Cr migration along the Σ5 (310)[001] symmetric tilt grain boundary in fcc Au
functional: RPBE
remark: the same calculation in r2SCAN missed its lab check; may depend on the cell's width; metastable, as the host can rebuild around the defect
activation energy in the easiest direction minus the bulk value: -0.37 eV
ΔQ + E_seg for the direction of lowest activation energy, with ΔQ = Qgb − Q_bulk: -0.38 eV

Ta transport along the Σ9 (221) symmetric [1-10]-tilt grain boundary in face-centered cubic Cu
functional: PBEsol
remark: the same calculation in r2SCAN missed its lab check; may depend on the cell's width
activation energy in the easiest direction minus the bulk value: -0.73 eV
ΔQ + E_seg for the direction of lowest activation energy, with ΔQ = Qgb − Q_bulk: -1.05 eV